Simulation summary

crystal, case, functional, remark, result
"Ru(0001)-(2×2)-O surface (0.25 ML, hcp sites)", "reaction NH3 → NH2* + H* (dissociative adsorption), 1.01 nm² surface cell", RPBE//r2SCAN+rVV10, not checked against measurements, "adsorption energy before reaction (negative if bound) -0.88 eV; reaction energy (from the separated reactants to the product) 0.44 eV; reaction energy (from the separated reactants to the product, at the best site found) -0.17 eV"
amorphous SiO2 with 4.1 OH per nm², "reaction O-Si(nPr)(OMe)2* + H2O → O-Si(nPr)(OH)(OMe)* + MeOH (co-reactant's ligand exchange; following O-H* + Si(nPr)(OMe)3 → O-Si(nPr)(OMe)2* + MeOH; the grafted Si is bonded to one O of the surface), 1.45 nm² cell", ωB97M-V//r2SCAN+rVV10, not checked against measurements; one patch of a glass that a learned potential made, "adsorption energy before reaction (negative if bound) -0.33 eV; reaction energy (from the separated reactants to the separated products) 0.16 eV; reaction energy (from the separated reactants to the separated products, at the best site found) 0.09 eV; reaction energy (from the separated reactants to the adsorbed products, before desorption) -0.15 eV; desorption energy of the gaseous product 0.31 eV"
"Si(100)-2×1 saturated with coadsorbed OH and H (one pair per dimer, all OH on one side of the row)", "reaction O-H* + SiH2Cl2 → O-SiH2Cl* + HCl (first ligand exchange), 1.18 nm² supercell", HSE06-D3(BJ)//r2SCAN+rVV10, not checked against measurements, "adsorption energy before reaction (negative if bound) -0.56 eV; reaction energy (from the separated reactants to the separated products) -0.43 eV; reaction energy (from the separated reactants to the adsorbed products, before desorption) -0.69 eV; desorption energy of the gaseous product 0.26 eV"
Si0.5Ge0.5(100) (2×1) reconstruction with one F on each atom of the dimers, "etch step (*Ge)(*GeF)(*Si)SiF + HF(g) → (*Ge)(*Si)SiF2 + *GeHF (HF breaking the Si-Ge dimer bond), initial first coordination shell of one Si: F, Si, Ge and Ge at 1.59, 2.36, 2.39 and 2.47 Å respectively, in-plane cell area 1.22 nm²", HSE06-D3(BJ)//r2SCAN+rVV10, not checked against measurements; one random arrangement of the alloy, adsorption energy before reaction (negative if bound) -0.37 eV; reaction energy (from the separated reactants to the product) -1.51 eV
clean GaAs(001)(2×4)-β2, "reaction In(CH3)3(g) → In(CH3)2* + CH3* (dissociative adsorption; In(CH3)2 goes to the As atom and CH3 to the Ga atom) at a threefold atom at the trench's edge and the dimer atom that it bears (bare Ga and bare As), 2.55 nm² surface cell", HSE06-D3(BJ)//r2SCAN+rVV10, not checked against measurements, adsorption energy before reaction (negative if bound) -0.86 eV; reaction energy (from the separated reactants to the product) -2.10 eV
OH-terminated α-Al2O3(0001) with a bridging-OH coverage of 15.3 per nm², "reaction O-MoF5* + H2O → O-MoF4(OH)* + HF (co-reactant's ligand exchange; following O-H* + MoF6 → O-MoF5* + HF; the grafted Mo is bonded to one O of the surface), 1.37 nm² surface cell", r2SCAN+rVV10, not checked against measurements, "adsorption energy before reaction (negative if bound) -0.70 eV; reaction energy (from the separated reactants to the separated products, at the best site found) 0.17 eV; reaction energy (from the separated reactants to the adsorbed products, before desorption) -0.65 eV"
H-terminated Ge(111) (one H per surface Ge atom), "etch step (*Ge)SiHF2 + HF(g) → *GeH + SiHF3(g) (HF breaking the last Si-Ge back bond), 1.25 nm² surface cell", HSE06-D3(BJ)//r2SCAN+rVV10, not checked against measurements, "adsorption energy before reaction (negative if bound) -0.23 eV; reaction energy (from the separated reactants to the separated products) -1.05 eV; reaction energy (from the separated reactants to the adsorbed products, before desorption) -1.25 eV; desorption energy of the gaseous product 0.21 eV"
"chlorinated monoclinic HfO2(-111), with 9.2 Cl per nm²", "ligand transfer Cl* + CH3COOH → CH3COO* + HCl, which hands CH3COO to a top Hf atom (originally bonded to 4 O and 3 Cl), 1.31 nm² cell", ωB97M-V//r2SCAN+rVV10, not checked against measurements; includes the strain of a crowded layer, "adsorption energy before reaction (negative if bound) -0.68 eV; reaction energy (from the separated reactants to the separated products, in the surface's lowest form found) -0.80 eV"